Calculated properties

| Crystal | Symmetry | System | Theory | Remark | Incompressibility [GPa] | measured |
|---|---|---|---|---|---|---|
| MgLu | Pm3̄m | keeping the MgY lattice | DFT-PBE | - | 36 | - |
| gold dioxide (AuO₂) | Fm3̄m | - | MACE-MPA-0 (machine-learned potential) | - | 214 | - |
| 1T-TiSSe | - | - | rev-vdW-DF2 | - | 38 | - |
| HgCd₇S₆Se₂ | Cm | - | SevenNet-l3i5+D3(BJ) (machine-learned potential) | - | 56 | - |
| L12 Pt3Zn | Pm-3m | - | DFT-PBEsol | - | 247 | - |
| Pb₂TiTaO₆ | P4/mmm | - | MACE-MPA-0 (machine-learned potential) | - | 158 | - |
| ordered AlP₀.₂₅As₀.₇₅ | P3m1 | - | DFT-PBE | - | 71 | - |
| Ni2InAs | Pmn21 | - | MACE-MPA-0 (machine-learned potential) | - | 103 | - |
| TeSiO₄ | Cmmm | - | DFT-PBEsol | - | 206 | - |
| MgScGaO4 | R3m | - | MACE-MPA-0+D3(BJ) (machine-learned potential) | - | 161 | - |
| ScIn₂AlO₆ | R3 | - | SevenNet-l3i5 (machine-learned potential) | - | 169 | - |
| NbW₅IrPt | Pmm2 | - | PET-OMat-S (machine-learned potential) | - | 274 | - |
| WMoS2Te2 | P-6m2 | - | DFT (LDA) | - | 61 | - |
| CsLiTa₂O₆ | Pmm2 | - | MACE-MPA-0 (machine-learned potential) | doubtful: it relaxed to a cell whose proportions differ from the given one's by over 8% | 33 | - |
| TlAuP2 | R3m | - | MACE-MPA-0 (machine-learned potential) | - | 55 | - |
| In₄GaAlAs₆ | P3m1 | - | PET-OMAD-S (machine-learned potential) | - | 56 | - |
| ordered Mg₀.₅Hg₀.₅S | R3m | - | DFT-PBEsol | - | 59 | - |
| gallium antimonide (GaSb) | - | - | DFT-PBE | - | 45 | bulk modulus = 56.1 GPa (4-coordinated) |
| InB₂AlN₄ | P4̄m2 | - | MACE-MPA-0 (machine-learned potential) | - | 222 | - |
| B1 indium nitride | - | - | MACE-MPA-0 (machine-learned potential) | - | 171 | bulk modulus = 163 GPa (rock-salt, high-pressure phase, zero-pressure value, energy-dispersive XRD) |
| β1-PdZn | - | - | DFT-PBEsol | - | 168 | - |
| Al2SbBi | P4mm | - | PBE+D3(BJ) | - | 31 | - |
| InGa₃Tl₂P₆ | P4̄m2 | - | PET-OMAD-S (machine-learned potential) | - | 67 | - |
| HfSn₂GeO₈ | Pm | - | r2SCAN+rVV10 | - | 183 | - |